DFT results

reaction Rh(C2H4)2(acac)(g) + 7 HCOOH(g) → Rh(s) + 16 CO(g) + 29/2 H2(g), acac: acetylacetonate by r2SCAN+rVV10//rev-vdW-DF2 (remark: this method missed its lab check, putting depositions too far uphill) → electronic reaction energy 22.21 eV, reaction free energy with each gas at 1 bar (200 °C) 3.74 eV, reaction free energy with each gas at 1 bar (300 °C) 0.66 eV, reaction free energy with each gas at 1 bar (400 °C) -2.43 eV